First-principles data

Formula, Space group, System, Method, Remark, Formation energy [eV/atom], expt.
ZnHg5S6, "Pm, no. 6", -, SevenNet-l3i5+D3(BJ) (machine-learned potential), -, -0.31, -
PdCu3InBi, "P-6m2, no. 187", -, PET-MAD-S 1.6 (machine-learned potential), -, 0.08, -
V3RhSi2Ge, "Pnma, no. 62", -, PBE, -, -0.38, -
CoBiSbTe4, -, sheet, PBEsol, -, -0.02, -
Hf2S2SeTe, "P3m1, no. 156", -, PBE+D3(BJ), -, -1.37, -
ScPb2PSe6, Fm-3m, -, PBE, doubtful: it includes the strain energy of another functional's geometry, -0.31, -
Al4PAsSb2, "I-4, no. 82", -, LDA, -, -0.31, -
GdY2N3, "P-3m1, no. 164", -, MS2, doubtful: it includes the strain energy of another functional's geometry, -1.79, -
LaLuO3, "P3m1, no. 156", -, rSCAN, doubtful: it includes the strain energy of another functional's geometry, -3.68, -
CdSn3S3Te, "Pmm2, no. 25", -, PBE, -, -0.34, -
In2GaSb3, "P3m1, no. 156", -, PBEsol+D3(BJ), doubtful: it includes the strain energy of another functional's geometry, 0.03, -
YLuAl2O6, "P-3m1, no. 164", -, LAK, doubtful: it includes the strain energy of another functional's geometry, -3.62, -
CoIrPt2CuAl5, "Pm, no. 6", -, PBE, doubtful: it includes the strain energy of another functional's geometry, -0.69, -
CsCl-type CsBr, -, -, PBE, -, -1.85, "formation enthalpy -97.64 kcal/mol, or -2.117 eV/atom (298 K)"
RuCoNi2, "F-43m, no. 216", -, SevenNet-l3i5 (machine-learned potential), -, 0.18, -
A15 Nb3Ir, -, -, PBEsol, -, -0.44, -
Sn5Ge3O8, Cm, -, rev-vdW-DF2, doubtful: the cell's symmetry or starting geometry may have kept it from a lower structure, -1.26, -
Sr2TiGeO6, "Fm-3m, no. 225", -, PBEsol, -, -2.85, -
SiC, Pmm2, -, SevenNet-l3i5 (machine-learned potential), -, 0.49, "SiC (cubic, beta, F-43m): formation enthalpy -65.3 kJ/mol (298.15 K)"
LiCdPO4, "I-4, no. 82", -, PBE, -, -2.06, -
AuNiSn2, "P-6m2, no. 187", -, LDA, doubtful: it includes the strain energy of another functional's geometry, -0.23, -
In2GaAlSb4, "Pm, no. 6", -, PET-OMat-S (machine-learned potential), -, -0.12, -
NiInSn2, P-6m2, -, MACE-MPA-0 (machine-learned potential), -, -0.06, -
SrAl2PbO6, "P4/mmm, no. 123", -, PBE, -, -2.20, -